| compound | system | functional | remark | result |
|---|---|---|---|---|
| GaAs (F-43m) with a substitutional hafnium concentration of 1.4×10²¹ cm⁻³ (6.25% of the gallium sublattice) | periodic arrangement of neutral dopant atoms, cell size and shape as in the undoped r2SCAN bulk | DFT (r2SCAN) | - | mean linear lattice strain if the cell were freed 0.575 %; linear lattice strain per dopant density 4.19 Å³ |
| O-doped Si (Fd-3m, 3.12 at.% substitutional O, 1.5×10²¹ cm⁻³) | periodic array of neutral dopants, at the undoped r2SCAN lattice, site symmetry mm2 | DFT (r2SCAN) | the host is distorted throughout the cell | mean linear lattice strain if the cell were freed -0.680 %; linear lattice strain per dopant density -4.39 Å³ |
| InN:Sn (P6₃mc) with [Sn] = 8.9×10²⁰ cm⁻³ (2.78% of In sites) | periodic arrangement of neutral dopant atoms, cell size and shape as in the undoped r2SCAN bulk | DFT (r2SCAN) | not checked against measurements | mean linear lattice strain if the cell were freed 0.055 %; lattice strain along c if the cell were freed 0.138 %; lattice strain perpendicular to c if the cell were freed 0.014 %; linear lattice strain per dopant density 0.62 Å³ |
| Fd-3m diamond doped to a level of 2.8×10²¹/cm³ by replacing 1.56% of its C with Te | neutral dopants in a periodic supercell, lattice constants fixed at the undoped r2SCAN values, 3m site symmetry | DFT (r2SCAN) | another form is close in energy, and other methods may prefer it | mean linear lattice strain if the cell were freed 1.795 %; linear lattice strain per dopant density 6.48 Å³ |